Computed values

We ran r2SCAN + T-matrix and Boltzmann transport on an O interstitial defect in 3C-silicon carbide [F4̄3m, cubic] (electrically neutral, 1x10^20 defects/cc) (remark: this method missed its lab check; rough, as an atom is too loosely held to be harmonic) and found that its κph at T = 200 K is 374 W/(m K), its κph at T = 400 K is 202 W/(m K) and its κph at T = 600 K is 142 W/(m K).
We ran PBEsol (partly with r2SCAN force constants) + T-matrix and Boltzmann transport on a Si interstitial defect in c-boron arsenide (q = +2, n_def = 1 × 10²⁰ cm⁻³, no scattering by free carriers) (remark: the same calculation in r2SCAN missed its lab check on dopants that give free carriers; from a small supercell, whose images affect the defect strongly) and found that its κph at T = 200 K is 201 W/(m K), its κph at T = 400 K is 106 W/(m K) and its κph at T = 600 K is 79.8 W/(m K).
When a Cu interstitial defect in beta-gallium oxide [C2/m, monoclinic] (direction-averaged, q = +1, n_def = 1e20 cm⁻³, carrier-phonon scattering not included) is calculated with r2SCAN + T-matrix and Boltzmann transport (remark: this method missed its lab check on dopants that give free carriers; the defect's scattering is probably a little low), the κph at T = 200 K is 23.8 W/(m K), the κph at T = 400 K is 11.7 W/(m K) and the κph at T = 600 K is 7.85 W/(m K).
We ran r2SCAN + T-matrix and Boltzmann transport on a Mg interstitial defect in carbon [Fd3̄m, cubic] (q = +2, n_def = 1 × 10²⁰ cm⁻³, no scattering by free carriers) (remark: this method missed its lab check on dopants that give free carriers) and found that its κph at T = 200 K is 1190 W/(m K), its κph at T = 400 K is 418 W/(m K) and its κph at T = 600 K is 334 W/(m K).
When Ge substituting for In in indium gallium zinc oxide [R3m, rhombohedral] (ordered host, defect charge +1, defect density 1E20/cm³, carrier scattering of phonons omitted, direction-averaged) is calculated with r2SCAN + T-matrix and Boltzmann transport (remark: this method missed its lab check on dopants that give free carriers; the defect's scattering is probably a little low; the real, disordered material conducts heat much less well), the κph at T = 200 K is 38.6 W/(m K), the κph at T = 400 K is 16.3 W/(m K) and the κph at T = 600 K is 10.4 W/(m K).